Crystal	System	Method	Remark	Distance from Sn to its nearest atom [Å]
Sn interstitial defect in hydrogenated a-C with 36 at.% H	q = +2, average of the lowest-energy sites of the cells	r²SCAN	this method missed its lab check; the glass is a bond-switching model; charge or spin leaves the guest in some cells	2.17